Calculated properties

short-circuited Al(111)/wurtzite Al0.86Sc0.14N(0001)/Al(111) capacitor, thickness 8 cation layers, zigzag-chain ordering of the minority cation, fcc-Al strained to the film's in-plane lattice, single domain, abrupt interfaces, P pointing from the first layer to the last / r²SCAN+rVV10 (remark: not checked against measurements; an electrode reconstructed) / plane-resolved DOS at E = EF in cation plane no. 1 0.0069 per eV per cation / plane-resolved DOS at E = EF in cation plane no. 2 0.00099 per eV per cation / plane-resolved DOS at E = EF in cation plane no. 3 0.00012 per eV per cation / plane-resolved DOS at E = EF in cation plane no. 4 2.6e-05 per eV per cation / plane-resolved DOS at E = EF in cation plane no. 5 7.9e-05 per eV per cation / plane-resolved DOS at E = EF in cation plane no. 6 0.00041 per eV per cation
a-InGaZnO (In:Ga:Zn = 3:1:1), Zn atom (bonded to 4 O; 2.92 Å from the defect) at an O vacancy holding two H (charge 0; as two H on metals; the missing O was bonded to 3 In and 1 Zn; nearest metals In at 2.1 Å, In at 2.1 Å, Zn at 2.3 Å, In at 2.5 Å and Zn at 2.9 Å) / HSE06 on r²SCAN geometries (remark: such values missed their lab check; a learned potential made the glass; the sign means little, as η is near 1) / ⁶⁷Zn quadrupole coupling C_Q (eQV_zz/h) -20.5 MHz
near-interface V_Si at the polar faces of 4H-SiC under nitrided SiO2, 3.2 Å into the 4H-SiC from interface 1, the Si face, (0001), of 4H-SiC against nitrided SiO2, at a site bonded to 4 C, Fermi level at the VBM of 4H-SiC, against Si / HISS (remark: one site in one model; the defect moves or rebonds away from this site; a broken-symmetry spin state; not checked against measurements) / formation energy of the defect with charge q = 0 7.30 eV
amorphous In-Ga oxide (In:Ga = 1:2), Ga atom (bonded to 4 O; 3.74 Å from the defect) at interstitial H (charge -1; as a hydroxyl; nearest metals Ga at 2.4 Å, In at 2.8 Å, Ga at 2.9 Å, Ga at 3.1 Å and Ga at 3.4 Å) / HSE06 on r²SCAN geometries (remark: such values missed their lab check; a learned potential made the glass; metals trap two of the electrons, and in HSE06 such forms are almost never as stable as charge +1) / C_Q(⁷¹Ga) -11.7 MHz
Ce-doped monoclinic ZrO2 (P21/c) with 12.5% of cation sites substituted, epitaxially strained to the (001) plane of the polar phase at -2% biaxial strain, in its own lowest-energy orientation, single Zr28Ce4O64 SQS / r²SCAN+rVV10 (remark: not checked against measurements; the monoclinic phase is strongly distorted) / energy above the polar Pca2_1 film -3.9 meV per formula unit
amorphous InGaZnO4 cooled from the melt at 270 K/ps, O atom (bonded to 2 In, 1 Ga and 1 Zn; 3.98 Å from the defect) at an O vacancy holding one H (charge -1; as H on metal; the missing O was bonded to 1 In, 1 Ga and 2 Zn; nearest metals Ga at 1.7 Å, Zn at 1.9 Å, In at 2.1 Å, Zn at 2.2 Å and Zn at 3.4 Å) / LAK on r²SCAN geometries (remark: such values missed their lab check; a learned potential made the glass; metals trap two of the electrons, and in HSE06 such forms are almost never as stable as charge +1; the sign means little, as η is near 1) / C_Q(¹⁷O) 2.69 MHz
dissociation of aqueous [Hf(HPO4)(H2PO4)(OH)(H2O)3] into [Hf(HPO4)2(OH)(H2O)2]⁻, H⁺ and H2O, ligand, in any protonation state: phosphate / ωB97M-V/SMD//B3LYP-D4 with no outer waters and a literature proton hydration energy (remark: this method missed its lab check; the method's mean absolute error on like measurements is 4.1 log units) / pKa value at 25 °C -0.4 / standard Gibbs free energy change for the reaction at 25 °C -2.5 kJ/mol
isolated Au atom adsorbed at the B-type ledge of Mg(0001) (triangular microfacet geometry) / RPBE (remark: the same calculation in r2SCAN+rVV10 missed its lab check on barriers; the adatom is metastable, as it's lower once it enters or rearranges the surface) / Ea for hopping on the upper terrace 0.059 eV / diffusion barrier for hopping along the lower step edge 0.287 eV / activation energy for hopping down over the step edge, starting at the upper edge 0.215 eV / Ehrlich-Schwoebel (ES) barrier, hopping mechanism, as descent saddle minus terrace saddle 0.039 eV / Ea for step descent by exchange (initial state at the upper step edge) 0.055 eV / step-edge (Ehrlich–Schwoebel) barrier for interlayer exchange, descent saddle minus terrace saddle -0.122 eV
surface reaction Al(N(CH3)2)[MeC(NMe)2]* → Al(N(CH3)2)* + MeC(NMe)2* on RuAl(110) terminated by Al and Ru, Me-amd: N,N'-dimethylacetamidinate / optB88-vdW//rev-vdW-DF2 (remark: the same calculation in rev-vdW-DF2 missed its lab check) / forward barrier Ea,fwd, referenced to the adsorbed reactant 0.66 eV
initially bare monoclinic WO3(001), after replacing 1.8 O per nm² by 2 F each, 1.08 nm² cell / r²SCAN+rVV10 / vacuum-referenced VBM of the slab's upper half -8.94 eV / conduction band edge of the slab's upper half on the absolute (vacuum) scale -6.91 eV
α-cristobalite SiO2(101) with a single-silanol density of 4.9 nm⁻², band of the antisymmetric Hf-O stretch of OH bonded to Hf (one mode per cell) at the reacting site before the step Hf-O-H* + Ti(OMe)4 → Hf-O-Ti(OMe)3* + MeOH (earlier: HfCl4 binds at O-H and loses Cl as HCl, then H2O replaces the grafted group's Cl with OH, releasing HCl (three times)), simulation cell of 1.6 nm² / GGA-PBEsol (remark: such values missed their lab check in r2SCAN+rVV10; less sure, as it couples to atoms that were held) / harmonic frequency 530 cm⁻¹
polar orthorhombic (Pca21) HfO2 with Al on 6.25% of the cation sites and Mo on 3.12% of the cation sites, stress-free, one quasi-random Hf29Al2MoO64 cell, uniform polarization reversal with the polar and spacer layers swapping roles / r²SCAN+rVV10 / transition-state cell volume normalized per cation site 34.57 Å3 / calculated energy band gap (at the transition state) 2.4 eV
a-InGaZnO (In:Ga:Zn = 4:1:1), In atom (with a share of the trapped electrons; neighbours O at 2.08, 2.10, 2.12 and 2.22 Å; nearest metal In at 2.99 Å; 1.99 Å from the defect) at an O vacancy with one H 2.5 Å away (charge -1; as H on metal; the missing O was bonded to 4 In; the metals nearest to the vacant site are In at 1.9 Å, In at 2.0 Å, In at 2.0 Å, In at 2.4 Å and In at 3.7 Å) / HSE06 on r²SCAN geometries (remark: such values missed their lab check, which had only other elements; a learned potential made the glass; the structure isn't a minimum in HSE06; it may ionize in a larger cell; metals trap two of the electrons, and in HSE06 such forms are almost never as stable as charge +1; includes a lasting rearrangement of the glass) / C_Q (e²qQ/h) of ¹¹⁵In 177 MHz / quadrupolar asymmetry 0.79
clean (110) surface of tungsten, Al atom (in AlCl2; bonded to 2 Cl, and to 4 W of the surface) of the adsorbed product of the step AlCl3 → AlCl2* + Cl*, areal coverage of 0.88 per square nanometer / r²SCAN ΔSCF on r²SCAN+rVV10 geometries (remark: not checked against measurements; the product may have lower forms) / XPS chemical shift of Al 2p3/2 vs. Al bonded to 3 Cl in AlCl3(g) (adsorbate-free surface work function added) -4.74 eV / initial-state Al 2p3/2 binding energy shift (vs. Al bound to 3 Cl in gaseous AlCl3, work function of the adsorbate-free surface added) -1.33 eV / final-state (FS) term of the Al 2p3/2 CLS (ref. Al bound to 3 Cl in AlCl3 gas, adsorbate-free surface WF added) -3.41 eV
amorphous In-Zn oxide (In:Zn = 1:5), Zn atom (bonded to 4 O; 3.95 Å from the defect) at an O vacancy (charge 0; the missing O was bonded to 1 In and 3 Zn; nearest metals Zn at 1.3 Å, Zn at 1.5 Å, Zn at 2.1 Å, In at 2.6 Å and In at 3.4 Å) / r2SCAN meta-GGA (remark: not checked against measurements; a learned potential made the glass; includes a lasting rearrangement of the glass; with the core hole its sign may differ) / initial-state contribution to the Zn 1s binding energy shift from the average over Zn atoms in the defect-free film 0.12 eV / initial-state chemical shift of the Zn 1s XPS binding energy from the same atom's defect-free value 0.23 eV
dimolybdenum carbide [Pbcn], (100) face, ζ-Fe2N-type structure, axes a < c < b, 18.9 Å slab, relaxed in the 1×1 cell, a cut that shares one atomic plane's atoms between the two sides, with C outermost on both sides, for the Mo atom 0.95 Å below the outermost atom / r2SCAN meta-GGA / outward displacement from the ideal bulk position -0.08 Å / displacement parallel to the surface from the ideal bulk site 0.09 Å / QTAIM atomic charge 0.89 e / shortest molybdenum-carbon distance 2.01 Å